Simulation summary

Compound	Space group	Functional	r²SCAN energy gap with spin-orbit interaction [eV]
SrCaSe2	P4/nmm	r²SCAN+SOC	2.42